The N–C complex (N_O–C_O) in α-Al2O3 (R-3c) (C1 geometry, q = +3) was studied in RPBE at r²SCAN's lattice, where its length of the defect's C-N bond equals 1.297 angstrom. Within r²SCAN+rVV10, a C atom (in C10H24N3W; bonded to N and 3 C; one of 2 alike) of the adsorbed product of the step O-H* + W(NtBu)2(NMe2)2 → O-W(NtBu)2(NMe2)* + HNMe2 on α-cristobalite SiO2(101) with 4.9 single silanols per nm² (coverage 0.61 per nm²) (remark: the product may have lower forms) is found to have a C–N bond length of 1.45 angstrom, a C–C bond length of 1.53 angstrom and a perpendicular height above the outermost heavy atom of the adsorbate-free substrate of 2.6 angstrom. C on Si's site next to Hf on Si's site in β-Si3N4 (P63/m) (charge 0, C1 but nearly Cs symmetry) was studied in PBEsol at r²SCAN's lattice, where its smallest bond length r(C–N) at the defect centre equals 1.350 angstrom. Within r²SCAN+rVV10, a C atom (in C6H6N; bonded to N and 2 C, and to W of the surface) of the adsorbed product of the step aniline → NHPh* + H* (aniline dissociates at a bond to H) on adsorbate-free W(110) (0.88 nm⁻² coverage) (remark: the product may have lower forms) is found to have a C–N bond length of 1.46 angstrom, a shortest C-C bond distance of 1.46 angstrom, a length of the longest carbon–carbon bond of 1.47 angstrom, a distance from adsorbate C to the bonded surface W atom of 2.36 angstrom and a perpendicular height above the outermost heavy atom of the adsorbate-free substrate of 1.9 angstrom.